DFT results

interstitial Na in amorphous Ni55W45, relaxed from the largest voids, site-averaged; r²SCAN (remark: a learned potential made the glass); q_Bader(Na) at the energy minimum 0.73 e; VB(Na), relaxed site 6.4 Å3; local moment on the Na atom at its resting site 0 μB; shortest Na–X distance (X = any atom), relaxed geometry 2.48 Å
NbC (Fm-3m), Na diffusing interstitially; r²SCAN; QTAIM (Bader) net atomic charge of Na at the saddle point 0.71 e; magnetic moment of Na at the transition state 0 μB; relaxation volume at the saddle point 19.1 Å3; nearest sodium-carbon distance at the transition state 1.97 Å; nearest sodium-niobium distance at the transition state 2.15 Å
ZnO, Na_Zn-In_Zn associate, charge 0, atom: Na with 4 O at 2.15 to 2.21 Å, part of the defect; r²SCAN; QTAIM atomic charge of Na in the ground state 0.84 e
single Na atom on unsupported pristine trigonal-prismatic (1H) monolayer WSe2 at 6% equibiaxial tensile strain, as adsorbed; r²SCAN+rVV10; net atomic charge of Na from Bader analysis 0.90 e; minimum Na–Se separation 2.88 Å